DFT results

When a sheet of InRhF6 (C2/m) (3 layers) is calculated with HSE06+D3, the cleavage energy E_cl is 0.22 J/m^2.

When a two-dimensional crystal of HfTiS2Se2 (C2/m, No. 12) (2-layer slab) is calculated with rVV10, the cleavage energy E_cl is 0.43 J/m^2.

We ran rVV10 on a two-dimensional crystal of YSiTe3 (P-31m, No. 162) (1-layer) and found that its cleavage energy E_cl is 0.34 J/m^2.

We ran SevenNet-l3i5+D3(BJ) (machine-learned potential) on a two-dimensional crystal of WMoS2Se2 (C2/m, No. 12) (3-layer slab) and found that its cleavage energy E_cl is 0.57 J/m^2.

We ran r2SCAN+D3(BJ) on a two-dimensional crystal of In3Ga3S2Te4 (Cm, No. 8) (2-layer slab) and found that its cleavage energy E_cl is 0.25 J/m^2.

When a two-dimensional crystal of Nb2AgF12 (P-1, No. 2) (2-layer slab) is calculated with r2SCAN+D3(BJ), the cleavage energy E_cl is 0.23 J/m^2.

We ran r2SCAN+D3(BJ) on a two-dimensional crystal of V2Sn3Se10 (C2/m, No. 12) (2-layer slab) and found that its cleavage energy E_cl is 0.34 J/m^2.

When a two-dimensional crystal of InGa3TeSe3 (Cm, No. 8) (1-layer) is calculated with r2SCAN+D3(BJ), the cleavage energy E_cl is 0.24 J/m^2.

When a two-dimensional crystal of Hf2ZrTiSe8 (C2/m, No. 12) (2-layer slab) is calculated with rVV10, the cleavage energy E_cl is 0.45 J/m^2.

We ran PET-MAD-S 1.6+D3(BJ) (machine-learned potential) on a two-dimensional crystal of Re2SSe3 (P-1, No. 2) (3-layer slab) and found that its cleavage energy E_cl is 0.41 J/m^2.

We ran rev-vdW-DF2 on a two-dimensional crystal of orthorhombic tungsten ditelluride (2-layer slab) and found that its cleavage energy E_cl is 0.36 J/m^2.

We ran HSE06+D3 on a two-dimensional crystal of NbSe2Cl2 (P-1, No. 2) (1-layer) and found that its cleavage energy E_cl is 0.20 J/m^2.